* Ag3BiSe4 (I-42m), +1.2% isotropic strain within the (001) plane: vdW-DF-cx DOS within ~0.2 eV of E_F 0.659 states/eV per atom, strain-induced change in total energy 0.293 meV atom⁻¹, mean biaxial stress (tension positive) 0.139 GPa
* CrPd2 (Cmcm): DFT-r2SCAN (remark: not the ground state) DOS within ~0.2 eV of E_F 1.106 states/eV per atom, spin polarization near the Fermi level 66.29 %, largest local spin magnetic moment μ_spin 3.547 Bohr magnetons
* MoCo4Pt (F-43m), biaxially strained by +3% in the (001) plane, cell otherwise fixed: DFT-PBEsol (remark: doubtful) DOS within ~0.2 eV of E_F 1.732 states/eV per atom, spin polarization near the Fermi level -54.87 %, largest local spin magnetic moment μ_spin 1.198 Bohr magnetons, E_MAE (easy axis > 0) -0.047 meV atom⁻¹, K_u -0.615 MJ/m³, orbital magnetic moment of the most magnetic element 0.056 Bohr magnetons
* VWB2 (Amm2): DFT-PBEsol DOS within ~0.2 eV of E_F 0.442 states/eV per atom, mean Fermi speed 4.728 10⁵ m/s